Simulation summary

Sc6N5 in C2/m, monoclinic by vdW-DF3-opt1 (remark: doubtful: it includes the strain energy of another functional's geometry) => formation energy -2.06 eV/atom
IrTi2O5 in C2/m, monoclinic by DFT-PBEsol (remark: doubtful) => formation energy -2.17 eV/atom
Rh8Mo in I4/mmm, tetragonal by DFT-r2SCAN => formation energy -0.14 eV/atom
PuOI in P4/nmm, tetragonal by SevenNet-0 (machine-learned potential) (remark: doubtful: it includes the strain energy of another functional's geometry) => formation energy -2.39 eV/atom